Calculated properties

Calculations on ZrTiPd2Sn2 (space group P-4m2) (at 4 GPa) with DFT (PBE) yield a lowest optical phonon frequency at Γ (imaginary shown as negative) of 97.15 cm^-1.
With DFT (PBEsol), we obtain for Sn2Cu (space group Fm-3m, No. 225) a lowest optical phonon frequency at Γ (imaginary shown as negative) of 116.5 cm^-1.